formula; symmetry; case; method; energy of formation [eV]
triclinic BaPb2(SO4)3; No. 1; neutral oxygen vacancy defect (Vac_O), O-rich; r2SCAN; 2.7
Mo3Co3N; Fd-3m; neutral N vacancy, N-rich; PBEsol; 2.0
rhombohedral CdAl4As3PSe; No. 160; neutral aluminum vacancy defect (Vac_Al), Al-rich; r2SCAN; 4.6
AgScTe2; P-421m; neutral Ag vacancy, Ag-rich; r2SCAN+rVV10; 0.2
LaTaN3; P21/c; neutral N vacancy, N-rich; r2SCAN; -0.3
monoclinic Li2Pb2S3; No. 12; neutral sulfur vacancy defect (Vac_S), S-rich; HSE06+D3; 2.9
tetragonal NbVO5; No. 129; neutral oxygen vacancy defect (Va_O), O-rich; r2SCAN; 3.0
monoclinic Ge3SbTe6; No. 11; neutral antimony vacancy defect (Vac_Sb), Sb-rich; r2SCAN+rVV10; 0.9
thorium brannerite (ThTi2O6); -; neutral titanium vacancy defect (Vac_Ti), Ti-rich; r2SCAN; 13.8
rhombohedral LiSbTe2; No. 166; neutral tellurium vacancy defect (Vac_Te), Te-rich; r2SCAN+rVV10; 1.8
monoclinic ScMo2O6; No. 14; neutral oxygen vacancy defect (Vac_O), O-rich; r2SCAN; 4.1
D024 TiNi3; -; neutral nickel vacancy defect (Vac_Ni), Ni-rich; r2SCAN; 1.9